Simulation summary

formula; method; remark; result
R-3c Ni3C(01-12) on P63mc AlN(10-10); r²SCAN+rVV10 with HSE06 band edges; this method failed a lab check: a barrier's change between two metals on one substrate; "electron Schottky barrier 3.00 eV; hole Schottky barrier 2.64 eV"
orthorhombic ZnGeN2(010) covered by bct In(110); r²SCAN+rVV10 with HSE06 band edges; this method failed a lab check: a barrier's change between two metals on one substrate; "electron Schottky barrier 1.05 eV; hole Schottky barrier 2.22 eV"
orthorhombic AlGaN2(100) [wurtzite (11-20)] covered by cubic ZrRu(110), lattice match 4; r²SCAN+rVV10 with HSE06 band edges; this method failed a lab check: a barrier's change between two metals on one substrate; "electron Schottky barrier 1.89 eV; hole Schottky barrier 2.50 eV"
InAs(110) with a V overlayer; r²SCAN with HSE06 band edges; "this method failed a lab check: a barrier's change between two contacts on one III–V crystal; this method failed a lab check: a barrier's change between two nitrides or other such compounds on Si or Ge"; "electron Schottky barrier -0.371 eV; hole Schottky barrier 0.620 eV"
rhombohedral IrF3(0001) covered by tetragonal TaO2(100); r²SCAN+rVV10 with HSE06 band edges; this method failed a lab check: a barrier's change between two metals on one substrate; "electron Schottky barrier 1.63 eV; hole Schottky barrier 1.60 eV"
Rh(001) bonded to BeO(10−10); r²SCAN+rVV10 with HSE06 band edges; -; electron Schottky barrier 5.58 eV
Nb2CS2 contact to ML MoSe2; r²SCAN+rVV10 with HSE06 band edges; this method failed a lab check: a barrier's change between two contacts, against spectra; "electron Schottky barrier 1.66 eV; hole Schottky barrier 0.147 eV"
tetragonal BaTiO3(100) covered by face-centered cubic Pt(110), lattice match 3; r²SCAN+rVV10 with HSE06 band edges; this method failed a lab check: a barrier's change between two metals on one substrate; "electron Schottky barrier 0.566 eV; hole Schottky barrier 2.72 eV"
cubic SrSe(100) covered by cubic TaC(100); r²SCAN+rVV10 with HSE06 band edges; this method failed a lab check: a barrier's change between two metals on one substrate; "electron Schottky barrier 0.601 eV; hole Schottky barrier 2.34 eV"
B1 KF(100) covered by 3C-Ag(100); r²SCAN+rVV10 with HSE06 band edges; this method failed a lab check: a barrier's change between two metals on one substrate; "electron Schottky barrier 3.53 eV; hole Schottky barrier 4.87 eV"
amorphous Ta0.7La0.3O2.2 on GaN; r²SCAN with hybrid band edges; "a learned potential made the glass; this method failed a lab check: barrier for electrons"; conduction-band offset ΔE_c (barrier for electrons) 1.59 eV
Td-WTe2 contact to ML antimonene; r²SCAN+rVV10 with HSE06 band edges; this method failed a lab check: a barrier's change between two contacts, against spectra; "electron Schottky barrier 1.32 eV; hole Schottky barrier 0.152 eV"
Pt2Ge on InP(110); r²SCAN with HSE06 band edges; "this method failed a lab check: a barrier's change between two contacts on one III–V crystal; this method failed a lab check: a barrier's change between two nitrides or other such compounds on Si or Ge"; "electron Schottky barrier 0.381 eV; hole Schottky barrier 0.955 eV"
BAs(001) with a Pd2Si overlayer; r²SCAN with HSE06 band edges; "this method failed a lab check: a barrier's change between two contacts on one III–V crystal; this method failed a lab check: a barrier's change between two nitrides or other such compounds on Si or Ge"; "electron Schottky barrier 1.54 eV; hole Schottky barrier 0.221 eV"
Ag(111) contact to ML SnO; r²SCAN+rVV10 with HSE06 band edges; this method failed a lab check: a barrier's change between two contacts, against spectra; "electron Schottky barrier 1.35 eV; hole Schottky barrier 2.64 eV"
Fm-3m ScSe(100) on Fm-3m LiCl(100); r²SCAN+rVV10 with HSE06 band edges; this method failed a lab check: a barrier's change between two metals on one substrate; "electron Schottky barrier 2.86 eV; hole Schottky barrier 5.03 eV"